Simulation summary

At the DFT (r2SCAN) level, an O atom (bonded to 4 Zn; 3.98 Å from the defect) at interstitial H (charge -1; as a hydroxyl; nearest metals Ga at 2.3 Å, Zn at 2.3 Å, Zn at 2.6 Å, Zn at 2.7 Å and Zn at 2.8 Å) in amorphous In-Ga-Zn-O (In:Ga:Zn = 1:3:6) (remark: such values missed their lab check; a learned potential made the glass; metals trap two of the electrons, and in HSE06 such forms are almost never as stable as charge +1) shows a ¹⁷O quadrupole coupling constant (C_Q) of 1.53 MHz and a quadrupolar asymmetry parameter ηQ of 0.76.